AgCr3O8 [C2/m, no. 12] by r2SCAN+rVV10 -> volume 13 Å³/atom